Within r2SCAN on r2SCAN+rVV10 geometries, a surface Si atom (bonded to 4 Ni and Si, and to C of the adsorbate; level with the adsorbate-free surface's top heavy atom) beside intact adsorbed Mo(CO)6 on clean (010) face of orthorhombic NiSi (Pnma, shortest axis b) (adsorbed at an areal density of 0.89/nm²) (remark: the thin slab distorts; the surface is metastable, as it has a lower form; at best metastable, as a reacted form is lower; a bond of the surface opens) is found to have a Bader charge on Si in the ground state of 1.04 e and a Bader charge on core-ionised Si, counting the hole's positive charge of 0.16 e. Within r2SCAN on r2SCAN+rVV10 geometries, a surface Si atom (bonded to 3 N, and to Ru of the adsorbate; 0.1 Å below the adsorbate-free surface's top heavy atom) beside intact adsorbed RuCp2 on β-Si₃N₄ (0001) surface without adsorbates (adsorbed at an areal density of 0.67/nm²) (remark: the surface is metastable, as it has a lower form; partly dissociated, with a bond stretched by over 18%) is found to have a Bader charge on Si in the ground state of 2.46 e and a Bader charge on core-ionised Si, counting the hole's positive charge of 2.13 e.